Calculated properties

According to rev-vdW-DF2, a bilayer of BiTeCl (Te-Bi-Cl from the bottom) in AbC BaC stacking (stacking notation starts at the bottom, capitals mark anions) (remark: not checked against measurements) has a valence band maximum relative to the vacuum above of -7.048 eV and a conduction band minimum relative to the vacuum above of -6.054 eV.